[optB88-vdW//rev-vdW-DF2] CoCp2 adsorbed on Co(0001) (remark: the same calculation in rev-vdW-DF2 missed its lab check on binding energies): G_ads (harmonic), 10 Pa, 200 °C = -0.05 eV, G_ads (harmonic), 10 Pa, 300 °C = 0.22 eV, G_ads (harmonic), 10 Pa, 400 °C = 0.49 eV
[r2SCAN-D4//ωB97X-D3(BJ)] gaseous RhCl2(OH)⁻, doublet, anion of: dichloro(hydroxo)rhodium: change in electronic energy from doublet to quartet = 0.34 eV
[r2SCAN+rVV10//rev-vdW-DF2] reaction Al(CH3CH(CH2)CH3)2(Cp)* → Al(CH3CH(CH2)CH3)(Cp)* + CH3CH(CH2)CH3* on Al-terminated RuAl(100) (remark: the same calculation in rev-vdW-DF2 missed its lab check): forward activation barrier from the adsorbed reactant = 0.83 eV, energy of the activated complex relative to the reactant in the gas phase = -0.96 eV
[harmonic transition-state theory on r2SCAN+rVV10//rev-vdW-DF2] loss of one B atom from adsorbed BBB to the surface, forming B2* and B*, on Si-terminated TiSi2 (C54) (111) (remark: the same calculation in rev-vdW-DF2 missed its lab check on barriers; the surface itself rearranges; only an estimate, as no saddle converged): log10(k1/s⁻¹), forward step, T = 200 °C = 6.7, log10(k1/s⁻¹), forward step, T = 300 °C = 7.8, log10(k1/s⁻¹), forward step, T = 400 °C = 8.5, log₁₀(k_−1/s⁻¹), reverse step, per site with θ = 1 for each reacting adsorbate, T = 300 °C = 5.8
[RPBE//rev-vdW-DF2] reaction Si2* → 2 Si* on Si-terminated IrSi(011) (axes b < a < c) (remark: not checked against measurements): reaction energy with each species adsorbed separately = -0.38 eV
[ωB97M-V/SMD//B3LYP-D4] the aqueous cleavage of the In-As bond of In(OH)2(H2O)-AsH2 (a cluster model of InAs) by H2SO4, 3 further explicit waters, etchant at 1 mol/L, its parts already together, a path on which the metal first binds the new group (remark: this method missed its lab check; a structure keeps a stray imaginary mode; includes the metal's uptake of water; the metal may hold too few waters): Eel(TS1, In-O formation) − Eel(separated reactants) = -135.2 kJ/mol
[r2SCAN+rVV10] tricarbonyl(1,3-cyclohexadiene)ruthenium adsorbed on bare Mo(110), non-dissociative adsorption, θ = 0.89 nm⁻² (remark: this method missed its lab check): adsorbate binding energy Eb (more negative = stronger binding) = -5.62 eV
[B2GP-PLYP-D3(BJ)//ωB97X-D3(BJ)] the gas-phase ion-pair formation e⁻ + CH2FCH=CH2 → CH2FCHCH⁺ (rearranged) + H⁻ + e⁻, parent molecule: 3-fluoropropene (remark: not checked against measurements): thermodynamic energy threshold E_thr at 0 K = 12.13 eV
[LC-ωPBE-D3(BJ)/SMD//B3LYP-D4 with no outer waters] aqueous conversion of [As(C2H4NO2)(OH)2] (seesaw, singlet, ligand bound by 1 amine N and 1 carboxyl O) to [AsO(C2H4NO2)] (trigonal pyramidal, singlet, ligand bound by 1 amine N and 1 carboxyl O), balanced by liquid water; ligand, in any protonation state: glycinate (remark: not checked against measurements): ΔG° at 25 °C = 8.8 kJ/mol
[r2SCAN-D4/SMD//B3LYP-D4] aqueous reaction Si(OSiH3)2(NH2)-NHSiH3 + H3O⁺ (acid hydrolysis of the Si-N bond, silicon oxynitride cluster model), 3 additional explicit H₂O, etchant at 1 mol L⁻¹, associative reaction path (remark: this method missed its lab check; in ωB97M-V/SMD it lies below a neighboring minimum, so is no barrier from that side): relative free energy of the second transition structure (H transfer) at 25 °C, with the sum of the isolated reactants set to zero = 3.0 kJ/mol
[r2SCAN + Kubo-Greenwood on PBEsol geometries] tungsten in #229, B atoms randomly occupying interstitial sites, c = 12.0/100 per lattice site, no phonons, direction-averaged (remark: not checked against measurements; spin-orbit coupling, which is left out, would probably raise it): residual (zero-temperature) resistivity = 70.2 micro-ohm cm, concentration-normalised residual resistivity of the defects = 5.9 μΩ cm per % of sites
[RPBE on rescaled r2SCAN geometries] zirconium nitride in #225, interstitial Cl, Cl kicks out one N and occupies its site, HCl and H2 partial pressures of 1 bar each, neglecting compound formation (remark: not checked against measurements; the small cell strains the interstitial, raising its energy): log10 of the equilibrium concentration of dissolved Cl in atoms per host atom at 100 °C = -106.9, log10 of the equilibrium concentration of dissolved Cl in atoms per host atom at 400 °C = -61.4, log10 of the equilibrium concentration of dissolved Cl in atoms per host atom at 800 °C = -40.2
[HSE06 on r2SCAN geometries] amorphous InGaZnO4, Zn atom (neighbours O at 1.91, 1.93, 2.09, 2.14 and 2.35 Å; nearest metal In at 2.96 Å; 2.59 Å from the defect) at interstitial H (charge +1; as a hydroxyl; nearest metals Zn at 2.4 Å, Zn at 2.5 Å, Zn at 2.6 Å, In at 2.7 Å and Zn at 2.9 Å) (remark: such values missed their lab check; a learned potential made the glass; includes a lasting rearrangement of the glass; the sign means little, as η is near 1): C_Q(⁶⁷Zn) = 16.4 MHz, η (EFG) = 0.95
[r2SCAN meta-GGA] purple plague in #225, interstitial F, 1 bar F2 atmosphere, in the absence of compound formation (remark: not checked against measurements; beyond the dilute limit, so only a formal value): log10 of the equilibrium concentration of dissolved F in atoms per host atom at 100 °C = 23.3, log10 of the equilibrium concentration of dissolved F in atoms per host atom at 400 °C = 11.5, log10 of the equilibrium concentration of dissolved F in atoms per host atom at 800 °C = 6.2
[r2SCAN meta-GGA] iridium in #225, under isotropic tensile stress (remark: past the first instability in r2SCAN): change in volume at 8% average linear strain = 26.0 %, change in volume at 10% average linear strain = 33.1 %, change in volume at 12% average linear strain = 40.5 %, change in volume at 14% average linear strain = 48.2 %, change in volume at 16% average linear strain = 56.1 %, change in volume at 18% average linear strain = 64.3 %
[PBEsol ΔSCF on r2SCAN+rVV10 geometries] dried amorphous SiO2 substrate with exposed, strained silicon sites and 1.4 × 10¹⁴ free OH groups per cm², O atom (in C3H7O; bonded to C, and to Si of the surface; accepting an H bond from O) of reacted iPrOH (split into C3H7O (on Si) and H (on O)), adsorbed at a surface density of 0.69 × 10¹⁴ per cm² (remark: its lab check passed, but had no case like this; one small patch, and a learned potential made the glass; the surface is metastable, as it has a lower form; other products may be lower): O 1s BE (vs. E_vac of the adsorbate-free surface, one-point calibration to experiment) = 538.32 eV, ΔBE(O 1s) vs. the substrate peak = 0.14 eV
[r2SCAN+rVV10] Si(100)-(2×1), with one F on each dimer atom, etch step (*Si)2CF2 + HF(g) → (*Si)CHF2 + *SiF (HF breaking the C-Si back bond; once the site has reacted with 1 F2; C in place of the reacting Si atom), 1.18 nm² cell: C-H distance at the transition state (a bond that the reaction forms) = 1.44 Å, Si-F distance at the transition state (a bond that the reaction forms) = 2.11 Å, hydrogen–fluorine separation in the transition state for the bond that breaks = 1.15 Å, carbon–silicon separation in the transition state for the bond that breaks = 2.58 Å, lower limit for the imaginary reaction-coordinate frequency of the activated complex = 1111 cm^-1
[r2SCAN meta-GGA] amorphous In-Ga oxide (In:Ga = 3:1), In atom (bonded to 5 O; to 6 O without the defect; 2.65 Å from the defect) at interstitial H (charge -1; as a hydroxyl; nearest metals In at 2.7 Å, In at 2.7 Å, In at 2.7 Å, Ga at 2.8 Å and In at 3.2 Å) (remark: such values missed their lab check, which had only other elements; a learned potential made the glass; metals trap two of the electrons, and in HSE06 such forms are almost never as stable as charge +1; includes a lasting rearrangement of the glass): ¹¹⁵In C_Q = -119 MHz, η (EFG) = 0.71
[RPBE//rev-vdW-DF2] dissociation of adsorbed CH2OH into adsorbed HCHO and H on the Al/Ir-terminated IrAl(110) surface: forward activation barrier from the adsorbed reactant = 0.53 eV
[rev-vdW-DF2] bare Cu(111), ordered monolayer of the phosphonic acid C10H6F17O3P (R-PO(OH)2 → RPO3* + H2, R = 1H,1H,2H,2H-perfluorodecyl) (remark: not checked against measurements; a small difference, which magnifies errors): differential reaction energy per molecule from 2.60 to 3.04 molecules/nm² (negative = favorable) = -2.0 eV, differential reaction energy per molecule from 3.04 to 3.64 molecules/nm² (negative = favorable) = -1.4 eV
[TASK] osmium monosilicide in #221 (remark: not checked against measurements): spin-summed Fermi surface area = 16.7 Å⁻², average Fermi velocity = 13.4 ×10⁵ m/s, N(EF) = 0.106 states/(eV atom)
[r2SCAN meta-GGA] monoclinic hafnium oxide, interstitial N, net charge +3 e (remark: such values missed their lab check): initial-state O 1s BE shift vs. pristine bulk (one atom at 1.3 Å from the defect center, lower-valued of 2 distinct environments there) = 4.95 eV, initial-state O 1s core-level shift (CLS, binding-energy scale) from pristine bulk for one atom in the shell 1.3 Å from the defect center, higher in value of the shell's 2 site classes = 5.26 eV, initial-state O 1s BE shift vs. pristine bulk (one atom, 2.4 Å from defect center) = 0.60 eV, initial-state O 1s BE shift vs. pristine bulk (one atom at 2.5 Å from the defect center, lower-valued of 2 distinct environments there) = 0.50 eV, initial-state O 1s core-level shift (CLS, binding-energy scale) from pristine bulk for one atom in the shell 2.5 Å from the defect center, higher in value of the shell's 2 site classes = 0.63 eV, initial-state O 1s BE shift vs. pristine bulk (one atom, 2.7 Å from defect center) = 0.73 eV
[r2SCAN+rVV10] octafluorocyclobutane adsorbed on amorphous Al2O3 with 7.2 OH per nm², non-dissociative adsorption, θ = 0.90 nm⁻² (remark: not checked against measurements; one small patch, and a learned potential made the glass; the surface is metastable, as it has a lower form; a bond of the surface opens): adsorbate binding energy Eb (more negative = stronger binding) = -0.76 eV
[B2GP-PLYP-D3(BJ)//ωB97X-D3(BJ)] gaseous Ti(C5Me5), name: (pentamethylcyclopentadienyl)titanium (remark: not checked against measurements; a ground state's spin is unsure; spin-contaminated): EA_v = 0.35 eV
[CCSD(T)//PBE0-D3(BJ)] gas-phase reaction Si(CH3)3(N(C(CH3)(NCH3))(CH3)) → Si(CH3)(N(C(CH3)(NCH3))(CH3)) + C2H6 (remark: not checked against measurements): heat of reaction, ΔH, at 298 K = 162.3 kJ/mol
[CCSD(T)//ωB97X-D3(BJ)] gas-phase dissociative ionization e⁻ + Hdmae → dmae⁺ (rearranged) + H + 2 e⁻, parent molecule: 2-dimethylaminoethanol, dmae: 2-dimethylaminoethoxyl radical: thermodynamic energy threshold E_thr at 0 K = 9.25 eV
[r2SCAN + a Boltzmann size-effect model] α-tungsten disilicide, single-crystalline, (001) top surface, I ∥ [100], specularity parameter p = 0 at all surfaces (remark: not checked against measurements; its bulk resistivity comes from a calculation that missed its lab check): thin-film resistivity at 295 K and 5 nm thickness = 23.3 micro-ohm cm, thin-film resistivity at 295 K and 10 nm thickness = 18.9 micro-ohm cm, thin-film resistivity at 295 K and 20 nm thickness = 16.4 micro-ohm cm
[DD-PBE0 on HSE06 geometries] β-silicon nitride, C-O pair (C(Si)–O(N)), -2 charge state, spin-1/2, at the N site with 3 Si neighbors at an average distance of 1.74 Å, near-C1 symmetry: total spin population on the C atoms = 0.70 electrons, total spin population on the N atoms = 0.18 electrons, total spin population on the O atoms = 0.03 electrons, total spin population on the Si atoms = 0.09 electrons
[ωB97M-V//ωB97X-D3(BJ)] the gas-phase ion-pair formation e⁻ + guan → (CH3)2NC(N)NCH(CH3)2⁺ (rearranged) + iPr⁻ + e⁻, parent molecule: the neutral radical of the N,N'-diisopropyl-2-dimethylamidoguanidinato ligand (remark: not checked against measurements): thermodynamic energy threshold E_thr at 0 K = 8.33 eV
[optB86b-vdW] an antiparallel bilayer of SnSe2 on HfSe2 in AbC AcB stacking, sites lettered from the bottom, anions in capitals, strained to a common lattice (remark: not checked against measurements): electrostatic potential difference (vacuum above minus vacuum below) = 33.6 mV, rigid-layer shear mode frequency = 14.2 cm^-1, interlayer breathing mode of rigid layers = 27.4 cm^-1
[r2SCAN meta-GGA] polar orthorhombic (Pca21) Hf0.5Zr0.5O2 with Nb on 6.25% of the cation sites and N on 3.12% of the anion sites, mechanically free, single SQS configuration Hf15Zr15Nb2O62N2, uniform polarization flip, spacer layers turn polar and polar layers turn into spacers (remark: not checked against measurements): reaction energy of polarization switching, E_final − E_initial, without dopant rearrangement = 2.1 meV per formula unit, c-axis spontaneous polarization, half the polarization change on switching = 52.3 μC/cm²
[HSE06 on r2SCAN geometries] a-In–Ga–Zn–O with cation ratio In:Ga:Zn = 1:1:2, O atom (bonded to 1 Ga and 2 Zn; 2.74 Å from the defect) at interstitial H (charge -1; as H on metal; nearest metals Zn at 1.7 Å, In at 2.0 Å, Zn at 2.5 Å, Ga at 3.1 Å and Zn at 3.1 Å) (remark: such values missed their lab check; a learned potential made the glass; usually not the lowest form at this charge; the sign means little, as η is near 1): ¹⁷O C_Q = 4.69 MHz